Simulation summary

When a Si atom (bonded to 3 O at 1.63 to 1.65 Å and 1 Si at 2.36 Å; 1.5 Å from the defect's centre; 4.3 Å into the amorphous SiO2 from the interface at the N face (000-1) of GaN) at an O vacancy (charge 0; 4.1 Å into the amorphous SiO2 from the interface at the N face (000-1) of GaN) in a stack of GaN/SiO$_{2}$ heterostructure formed on the polar surfaces of GaN is calculated with HSE06 ΔSCF (remark: atoms' shifts narrowly missed their lab check; one small model of the interface; the frozen core made Si's shifts 12% too large in test molecules), the ΔBE (Si 2p, same atom, with defect minus without) is -0.71 eV.